We ran DFT-PBEsol on ordered Ba0.5Sr0.25Ca0.25 in P4mm, No. 99 and found that its heat of formation is 0.02 eV atom⁻¹.
We ran DFT-PBEsol on Cs2Mg2PBi in P4mm, No. 99 (remark: without LO-TO splitting) and found that its highest optical phonon frequency at Γ is 280 cm-1.
We ran hybrid DFT (HSE06) on Sn4Cu2Ni in C2/m, No. 12 (uniaxial strain ∥ [001]: +2%) and found that its electronic DOS in a window of about ±0.2 eV centered on the Fermi energy is 0.285 states/eV per atom.
We ran SG4 on In3BP4 in Amm2 and found that its atomic volume is 21.3 Å3/atom.
We ran DFT (r2SCAN) on InBN2 in P-4m2, No. 115 and found that its atomic volume is 10.0 Å3/atom.
When ZnNaRbF6 in P312, No. 149 is calculated with hybrid DFT (HSE06) (remark: doubtful: a missing or small moment may come from starting with too little spin, or none), the heat of formation is -1.81 eV atom⁻¹.
When ordered YClI0.5Br1.5 in P1, No. 1 is calculated with r2SCAN+D3(BJ), the max. Γ phonon freq. (computed cell) is 260.4 cm-1 and the alloy formation enthalpy from the C2/m parent compounds YClBr2 and YClI2 is 2.672 meV atom⁻¹.
When Ga2PdCaSi in Imm2, No. 44 is calculated with PET-OMat-S (machine-learned potential), the heat of formation is -0.56 eV atom⁻¹.